{"compound": "S diffusion along the symmetric tilt grain boundary of hcp Ru with boundary plane (10-12) and tilt axis [1-210]", "method": "DFT-r2SCAN", "remark": "this method missed its lab check", "relative stability of substitutional S (energy above the lowest-energy S state there) [eV]": 0.00, "E(S_Ru + V_Ru pair) − E(most stable S state there) [eV]": 0.77, "S interstitial(cy) energy relative to the S ground-state configuration there [eV]": 0.63}
{"compound": "S diffusion along the coincidence interface of Cu(111) with Ta-terminated trigonal Ta2N(0001)", "system": "matched at 13:9 surface cells, rotated by 13.9°, Ta2N strained by -1.2% and -1.2%", "method": "RPBE", "remark": "the same calculation in r2SCAN missed its lab check; an idealized interface", "relative stability of substitutional S (energy above the lowest-energy S state there) [eV]": 0.03, "E(S_Cu + V_Cu pair) − E(most stable S state there) [eV]": 0.00}
{"compound": "S diffusion along the coincidence interface of Ir(111) with Ti-terminated TiN(111)", "system": "matched at 16:13 surface cells, rotated by 13.9°, TiN strained by 0.8% and 0.8%", "method": "RPBE", "remark": "the same calculation in r2SCAN missed its lab check; an idealized interface", "relative stability of substitutional S (energy above the lowest-energy S state there) [eV]": 0.20, "E(S_Ir + V_Ir pair) − E(most stable S state there) [eV]": 0.00, "S interstitial(cy) energy relative to the S ground-state configuration there [eV]": 0.93}
{"compound": "S diffusion along the coherent interface of Cu(111) with two sheets of h-BN", "system": "1:1 supercell match, relative rotation 0°, with the strain (0.7% and 0.7%) applied to BN", "method": "RPBE+D4", "remark": "the same calculation in r2SCAN missed its lab check; an idealized interface", "relative stability of substitutional S (energy above the lowest-energy S state there) [eV]": 0.00, "E(S_Cu + V_Cu pair) − E(most stable S state there) [eV]": 0.80, "S interstitial(cy) energy relative to the S ground-state configuration there [eV]": 1.37}